As measured, Cu (Fm-3m) has a mean surface energy of 1.67 J/m² (solid-vapour, used for boundary data at 1065 C).
Q: What does PET-OMat-S (machine-learned potential) give for the (110) surface of Cu in Fm-3m (9.0 Å film)?
A: The surface energy γ is 1.71 J/m².